Calculated properties

Ba2PdPt3Al4 (P-4m2) by r2SCAN meta-GGA -> DOS at EF 0.53 per eV per atom
Zr3TiPd2 (P4mm) by r2SCAN meta-GGA -> second-order elastic constant C11 209 GPa, second-order elastic constant C12 84.8 GPa, second-order elastic constant C13 116 GPa, second-order elastic constant C33 155 GPa, second-order elastic constant C44 65.4 GPa, second-order elastic constant C66 46.1 GPa
HfNb3Al2C2 (P3m1) by r2SCAN meta-GGA -> Drude plasma frequency 3.53 eV, RMS Fermi velocity 4.39 ×10⁵ m/s, resistivity–mean free path product (ρλ) 19.6 ×10⁻¹⁶ Ω m², lowest plasma frequency ωp 2.07 eV, Drude plasma energy (maximum over directions) 4.06 eV, ρ × λ (best axis) 15.4 ×10⁻¹⁶ Ω m²
ScIn2S4 (Imma) by r2SCAN meta-GGA -> Sc 3d partial density of states at the Fermi level per eV per Sc atom 0.89, In 5s partial density of states at the Fermi level per eV per In atom 0.46, In 5p partial density of states at the Fermi level per eV per In atom 0.094, S 3p partial density of states at the Fermi level per eV per S atom 0.13